{"formula": "(001) InScO3 surface", "sg": "C2/m, monoclinic", "case": "6.6 Å film", "xc": "PBEsol", "electron affinity [eV]": 3.88}
{"formula": "(100) rutile-type ZrO2 surface", "sg": "P4_2/mnm, tetragonal", "case": "4.9 Å film", "xc": "HSE06@PBE", "electron affinity [eV]": 2.77, "measured": "ZrO2 (phase not stated): electron affinity 2.5 eV"}
{"formula": "(10-10) wurtzite BN surface", "case": "6.6 Å film", "xc": "PBE", "electron affinity [eV]": 1.27, "measured": "BN (cubic, F-43m): electron affinity -0.3 eV"}
{"formula": "GeSb2Te4", "sg": "R3m, rhombohedral", "case": "atomically thin sheet, 1 layer", "xc": "r2SCAN", "remark": "doubtful", "electron affinity [eV]": 4.12}